Simulation summary

r2SCAN meta-GGA predicts that Ti$_{3}$Si$_{4}$C$_{7}$ (R3m) (under an applied pressure of 1.5 GPa) has a ΔV/V$_{0}$ of -0.750 %.
DFT (PBEsol) gives Sc$_{3}$Zr$_{3}$MnSb$_{2}$ (P$\bar{6}$2m) (under an applied pressure of 3 GPa) a ΔV/V$_{0}$ of -3.304 %.